Task: estimate the DD-r2SCAN result for a B atom occupying a Hf lattice site in m-HfO2 (net magnetization 2 μB (q = +1), 1 μB (q = 0)) (remark: it has rearranged away from the named sites; the same atoms are lower as another defect).
Answer: ΔQ (+1/0) 3.48 amu^½ Å and largest shift in atomic position between the relaxed +1 and 0 charge states 0.15 Å

Q: What does DFT (r2SCAN) give for a Hg substitutional in diamond-cubic Ge [Fd-3m] (net magnetization 1 μB (q = -1), 0 μB (q = -2)) (remark: depends on the cell's size)?
A: The ΔQ (-1/-2) is 1.09 amu^½ Å and the largest shift in atomic position between the relaxed -1 and -2 charge states is 0.03 Å.

Task: estimate the HISS result for an In substitutional in Si-I (net magnetization 1 μB (q = 0), 0 μB (q = -1)).
Answer: ΔQ (0/-1) 1.34 amu^½ Å and largest shift in atomic position between the relaxed 0 and -1 charge states 0.08 Å

Task: estimate the HISS result for an As atom occupying a N lattice site in β-Si3N4 (N site with 3 Si ligands, mean bond length 1.74 Å, net spin moment 0 μB when the charge is 0 and 1 μB when it is -1) (remark: one charge is never the lowest (negative U)).
Answer: ΔQ (0/-1) 2.62 amu^½ Å and largest shift in atomic position between the relaxed 0 and -1 charge states 0.26 Å

Q: What does HISS give for an Ir atom occupying a Si lattice site in low quartz (SiO2) (net magnetization 2 μB (q = -3), 1 μB (q = -4)) (remark: the spin is unsure; an unsure charge correction)?
A: The ΔQ (-3/-4) is 2.51 amu^½ Å and the largest shift in atomic position between the relaxed -3 and -4 charge states is 0.19 Å.

Q: What does hybrid DFT (HSE06) give for interstitial Ga in InGaZnO4 [P2/m] (with its cations ordered, net spin 1 μB at charge +2 and 0 μB at charge +1, in a metastable form at charge +1) (remark: one charge is never the lowest (negative U); the same atoms are lower as another defect)?
A: The ΔQ (+2/+1) is 1.72 amu^½ Å and the largest shift in atomic position between the relaxed +2 and +1 charge states is 0.13 Å.

Task: estimate the HISS result for a vacancy of Si next to a vacancy of Si in 4H-SiC [P63mc] (on the hexagonal site of Si and the hexagonal site of Si, net spin 6 μB at charge -2 and 5 μB at charge -3, in a metastable form at charge -2) (remark: the same atoms are lower as another defect; the spin is unsure; the pair isn't bound at some charges).
Answer: ΔQ (-2/-3) 0.94 amu^½ Å and largest shift in atomic position between the relaxed -2 and -3 charge states 0.09 Å

Q: What does hybrid DFT (HSE06) give for a Cd atom occupying a Ga lattice site in hexagonal GaN (net magnetization 1 μB (q = 0), 0 μB (q = -1))?
A: The ΔQ (0/-1) is 1.29 amu^½ Å and the largest shift in atomic position between the relaxed 0 and -1 charge states is 0.06 Å.